DFT (r2SCAN) run on La3Ir2 (R-3), (10-11) surface, ending in Ir over La and La finished: Ir surface-atom displacement along the outward normal, referenced to the slab center = -0.28 Å
DFT (r2SCAN) run on gold(III) oxide (Fdd2, orthorhombic), (010) surface, top layer O, then Au finished: O surface-atom displacement along the outward normal, referenced to the slab center = -0.07 Å
DFT (r2SCAN) run on indium (Fm-3m, cubic), (110) surface, top layer In, then In finished: In surface-atom displacement along the outward normal, referenced to the slab center = -0.19 Å
DFT (r2SCAN) run on D019 MoIr3, (0001) surface, top layer MoIr3, then MoIr3 finished: Mo surface-atom displacement along the outward normal, referenced to the slab center = -0.08 Å, Ir surface-atom displacement along the outward normal, referenced to the slab center = -0.05 Å
DFT (r2SCAN) run on B1 holmium monosulfide, (111) surface, top layer half a layer of S, then Ho finished: S surface-atom displacement along the outward normal, referenced to the slab center = -0.07 Å
r2SCAN+rVV10 run on Ba7B4S13 (C2/c), (110) surface, ending in half a plane of Ba2S2 over S finished: S surface-atom displacement along the outward normal, referenced to the slab center = -0.14 Å, Ba surface-atom displacement along the outward normal, referenced to the slab center = -1.42 Å
DFT (r2SCAN) run on type-I clathrate silicon (Pm-3n, cubic), (110) surface, top layer half a layer of Si, then Si and 2 Si finished: Si surface-atom displacement along the outward normal, referenced to the slab center = 0.35 Å
DFT (r2SCAN) run on Mg8AgZn2 (C2/m), (100) surface, ending in MgZn over Mg finished: Mg surface-atom displacement along the outward normal, referenced to the slab center = -0.01 Å, Zn surface-atom displacement along the outward normal, referenced to the slab center = -0.20 Å
r2SCAN+rVV10 run on Ag3TaTe2Se2 (Cmm2, orthorhombic), (110) surface, top layer half a layer of Ag, then Te finished: Ag surface-atom displacement along the outward normal, referenced to the slab center = -0.27 Å
DFT (r2SCAN) run on indium tellurate (P321, trigonal), (10-10) surface, top layer 2 O, then O finished: O surface-atom displacement along the outward normal, referenced to the slab center = 0.04 Å
DFT (r2SCAN) run on zinc hexafluorostannate (R-3, rhombohedral), (10-14) surface, top layer half a layer of F, then half a layer of F and ZnSnF2 finished: F surface-atom displacement along the outward normal, referenced to the slab center = 0.05 Å
DFT (r2SCAN) run on Nb2RhPt (I4/mmm, tetragonal), (112) surface, top layer Nb2RhPt, then Nb2RhPt finished: Nb surface-atom displacement along the outward normal, referenced to the slab center = -0.07 Å, Rh surface-atom displacement along the outward normal, referenced to the slab center = -0.09 Å, Pt surface-atom displacement along the outward normal, referenced to the slab center = -0.04 Å